Calculated properties

Ag3SbO4 (P-43n) by HISS => modulus of rigidity (Hill average) 13.30 GPa, E_Hill 37.67 GPa, elastic tensor component C11 102.3 GPa, elastic tensor component C12 60.33 GPa, elastic tensor component C44 9.72 GPa, maximum zone-centre phonon frequency ω_max of the modelled cell 757.2 cm⁻¹
Pb3CdSe2Te2 (R3m) by DFT (PBEsol) => lowest zone-centre optic mode frequency (negative when imaginary) 39.91 cm⁻¹